Q: What does PBE0 give for a Ti_Si center in BC8 silicon (sublattice concentration 1/64) (remark: doubtful: the k-mesh, or the interpolation on it, may be too coarse)?
A: The calculated widest gap in the density of states around EF is 0.989 eV and the calculated highest occupied to lowest unoccupied eigenvalue gap is 0.989 eV.
Experimentally, undoped Si (BC8, Ia-3) has a band gap of 0.03 eV (direct).

Task: estimate the r²SCAN result for Li3RhH4 (space group Cmcm).
Answer: calculated widest gap in the density of states around EF 0.561 eV and calculated highest occupied to lowest unoccupied eigenvalue gap 0.561 eV

Q: What does HSE give for VPdAu (space group I4mm) (remark: doubtful: it includes the strain energy of another functional's geometry)?
A: The ΔEf is -0.12 eV/atom.

Task: estimate the rSCAN result for a neutral Li_i center in molybdenum trioxide (space group Pnna) (supercell of 32 atoms, under molybdenum-rich conditions) (remark: doubtful: it includes the strain energy of another functional's geometry).
Answer: E_form -2.52 eV

Task: estimate the GW (G0W0 from PBE) result for CaGeO3 wollastonite (space group P-1).
Answer: calculated widest gap in the density of states around EF 5.858 eV and calculated highest occupied to lowest unoccupied eigenvalue gap 5.858 eV

Q: What does vdW-DF3-opt1 give for the Ge2Si2C(010) surface (space group Cm) (slab thickness = 5.4 Å) (remark: doubtful: it includes the strain energy of another functional's geometry)?
A: The surface energy per unit area is 1.45 J m⁻².

Task: estimate the r²SCAN+D3(BJ) result for Ti2Sn3S4Se6 (space group Cm) (remark: doubtful).
Answer: hole eff. mass (directional harmonic avg.) 0.393 m_e

Task: estimate the GGA-PBEsol result for a slab model of the (10-10) surface of Mg3La3PdIn2 (thickness ≈ 13 Å, indices referred to the ordered cell, Ga substituted for the outermost In).
Answer: mean nearest-neighbour (NN) spacing 2.943 Å, thickness between the outermost atoms 11.40 Å and nearest-neighbor distance between a substituted site and the rest of the film 2.832 Å